{"formula": "K3Na2TiF9", "sg": "P-3m1", "xc": "DFT-r2SCAN", "splitting of the top two valence bands [eV]": 0.00}
{"formula": "SrCu2Sn", "sg": "R-3m", "xc": "DFT-r2SCAN", "average partial charge on strontium by Bader partitioning [e]": 1.38, "average partial charge on copper by Bader partitioning [e]": -0.42, "average partial charge on tin by Bader partitioning [e]": -0.54}
{"formula": "MgCu2-type Ni2Pr", "xc": "DFT-r2SCAN", "ε1 at 633 nm": 2.0, "imaginary part of the dielectric constant at a wavelength of 633 nm": 27}
{"formula": "C2H12N2O7P2", "sg": "P-1", "xc": "r2SCAN+rVV10", "hole effective mass at 20° from [10−1] [m_0]": 4.8, "hole effective mass at 15° from [111] [m_0]": 22}